We ran LDA on Sr4HfTiZr2O12 (P4/m) (remark: doubtful: it includes the strain energy of another functional's geometry) and found that its energy of mixing from Sr2HfZrO6 and Sr2TiZrO6 in the P4/mcc structure is -0.006 meV/atom.